Calculated properties

[r²SCAN] CaZnUO5 in C2/c: total magnetic moment per atom = 0.00 Bohr magnetons per atom
[r2SCAN+rVV10] α-As2Te3 in C2/m: total magnetic moment per atom = 0.00 Bohr magnetons per atom
[r2SCAN+U] VLiO2 in I4_1/amd, no. 141: total magnetic moment per atom = 0.00 Bohr magnetons per atom
[r²SCAN] MoCu3O6 in R3c, no. 161: total magnetic moment per atom = 0.10 Bohr magnetons per atom
[r²SCAN] Ni6GaAl in P4/mmm: total magnetic moment per atom = 0.23 Bohr magnetons per atom
[r2SCAN+rVV10] YRuClO6 in P21/c: total magnetic moment per atom = 0.00 Bohr magnetons per atom
[r2SCAN+U] NiCs3F7 in P4/mbm, no. 127: total magnetic moment per atom = 0.00 Bohr magnetons per atom
[r²SCAN] Cu2Hf2O5 in C2/m: total magnetic moment per atom = 0.00 Bohr magnetons per atom
[rev-vdW-DF2] GeAs2S in P-3m1, no. 164: total magnetic moment per atom = 0.00 Bohr magnetons per atom
[optB86b-vdW] Mn4CN in I-4m2, no. 119: total magnetic moment per atom = 0.00 Bohr magnetons per atom
[r²SCAN] Th5Co9Si11 in I-4: total magnetic moment per atom = 0.27 Bohr magnetons per atom
[r²SCAN] Ca3Ag4Si3 in Pmc21: total magnetic moment per atom = 0.00 Bohr magnetons per atom
[r²SCAN] AuTi2Mg in P4/mmm, no. 123 (remark: the magnetic order is undecided): total magnetic moment per atom = 0.29 Bohr magnetons per atom
[r²SCAN] V11MnN6H2 in Pm, no. 6: total magnetic moment per atom = 0.16 Bohr magnetons per atom
[r2SCAN+rVV10] triclinic NbS3: total magnetic moment per atom = 0.00 Bohr magnetons per atom
[r²SCAN] Co2Fe2B in Pmmn, no. 59 (remark: the magnetic order is undecided): total magnetic moment per atom = 1.53 Bohr magnetons per atom